At the r2SCAN+rVV10 level, Pb$_{2}$Sb$_{2}$S$_{3}$Po$_{2}$ [P$\bar{3}$m1] shows a D$_{calc}$ of 7.483 g/cm^3, a mean nearest-neighbor separation of 2.972 Å, a unit-cell edge length a of 4.219 Å, a cell parameter along the c axis of 16.87 Å and a mean bond length between the Sb site and its 6 nearest neighbours of 2.992 Å.
At the DFT (r2SCAN) level, HfTa$_{4}$C$_{3}$N [Cm] (+1% uniaxial strain parallel to [100]) shows a R at 589 nm of 59.28 %, an index of refraction at 589 nm of 3.266 and an index of refraction at 193 nm of 2.141.